With r2SCAN, we obtain for Cu2HgIn2Se5 [Cm] a maximum phonon frequency at Γ (simulation cell) of 222.3 cm⁻¹.